Computed values

We ran DFT (r2SCAN) on an H atom (of a hydroxyl; nearest O at 0.996 and 1.73 Å; its O has Zn at 2.05 Å (which has 4 O), In at 2.21 Å (6 O), Zn at 2.30 Å (5 O)) at interstitial H (charge +1; as a hydroxyl; nearest metals Zn at 2.4 Å, In at 2.7 Å, In at 2.7 Å, Zn at 2.8 Å and In at 2.9 Å) in amorphous In-Zn mixed oxide with a molar In-to-Zn ratio of 2:1 (remark: such values missed their lab check, which had only other elements; a learned potential made the glass; includes a lasting rearrangement of the glass) and found that its C_Q(²H) is 0.204 MHz and its asymmetry parameter η of the electric field gradient tensor is 0.02.
We ran HSE06 on r²SCAN geometries on an H atom (of a hydroxyl; nearest O at 1.007 and 1.59 Å; its O has Zn at 2.10 Å (which has 4 O), In at 2.21 Å (5 O), In at 2.28 Å (5 O)) at interstitial H (charge +1; as a hydroxyl; nearest metals Ga at 2.5 Å, Zn at 2.6 Å, In at 2.7 Å, Zn at 2.8 Å and In at 3.0 Å) in amorphous oxide with a metal composition of In:Ga:Zn = 2:1:1 (remark: such values missed their lab check, which had only other elements; a learned potential made the glass; includes a lasting rearrangement of the glass) and found that its C_Q(²H) is 0.177 MHz and its asymmetry parameter η of the electric field gradient tensor is 0.11.